Simulation summary

compound; space group; system; theory; remark; γ_surf [J m⁻²]
(0 0 1)-oriented scheelite VEuO4 surface; -; 11.3 Å film; DFT (PBEsol); -; 0.7
(1 0 0)-oriented In3Pd2 surface; P4/mbm; 10.9 Å film; DFT (r2SCAN); -; 0.9
(1 1 0)-oriented Y2SbTe surface; P4/mmm; 9.2 Å film; PET-OMAD-S (machine-learned potential); -; 0.5
(1 1 0)-oriented CoIrTiSi surface; F-43m; 10.4 Å film; DFT (PBEsol); not the ground state; 1.8
(11-20)-oriented AlPt6Ba2P surface; R-3m; 13.1 Å film; DFT (r2SCAN); -; 1.1
Ag3Cu7; P4/mmm; (110) surface, 6.0 Å film; DFT (r2SCAN); -; 1.4
(1 0 0)-oriented HgCd2S2Se surface; Cmc21; 18.9 Å film; r2SCAN+SOC; doubtful: it includes the strain energy of another functional's geometry; 0.4
Sr3MgIn; Cmcm; (001) surface, 5.8 Å film; DFT (LDA); doubtful: it includes the strain energy of another functional's geometry; 0.7
NiZrGeAs; P4/nmm; (100) surface, 7.4 Å film; hybrid DFT (HSE06); doubtful: it includes the strain energy of another functional's geometry; 1.7
(1 1 0)-oriented Al4ScY5 surface; P4/mmm; 10.1 Å film; DFT (PBEsol); -; 1.2
(10-10)-oriented SnPtLu surface; P-62m; 19.1 Å film; PET-OMat-S (machine-learned potential); -; 1.2
(11-20)-oriented PdRbF6 surface; R-3m; 3.9 Å film; DFT (r2SCAN); -; 0.1
(1 0 0)-oriented Zn3Ca2 surface; Immm; 8.8 Å film; BLYP; -; 0.8
(1 0 0)-oriented AuNi2Hf2 surface; P4/mbm; 10.4 Å film; DFT (LDA); doubtful: it includes the strain energy of another functional's geometry; 2.4
(0 0 1)-oriented Zr2Y2N3 surface; C2/m; 16.6 Å film; LDA (VWN); doubtful: it includes the strain energy of another functional's geometry; 1.9
ThIrSi3; I4mm; (100) surface, 4.2 Å film; HSEsol; doubtful: it includes the strain energy of another functional's geometry; 1.7
Pt2Cu3Al2; R3m; (11-20) surface, 4.1 Å film; hybrid DFT (HSE06); doubtful: it includes the strain energy of another functional's geometry; 1.6
(11-20)-oriented ZnCd2S2Te surface; P3m1; 10.4 Å film; DFT (PBEsol); -; 0.2
(11-20)-oriented Sc2CS surface; P63/mmc; 5.1 Å film; DFT (r2SCAN); -; 1.9
(1 1 0)-oriented Ta3HfSi2 surface; Fmm2; 4.4 Å film; AM05; doubtful: it includes the strain energy of another functional's geometry; 2.6
(0 1 0)-oriented AgLaSrSTe2 surface; Cmcm; 21.6 Å film; BEEF-vdW; doubtful: it includes the strain energy of another functional's geometry; 0.6
(1 1 0)-oriented NiPd2 surface; Immm; 10.8 Å film; DFT (r2SCAN); -; 1.5
(0 1 0)-oriented Na3Sr2CaSb2Bi surface; Amm2; 7.0 Å film; DFT (PBEsol); -; 0.7
(1 0 0)-oriented VBa2S4 surface; I4/mmm; 11.5 Å film; hybrid DFT (HSE06); doubtful: it includes the strain energy of another functional's geometry; 0.3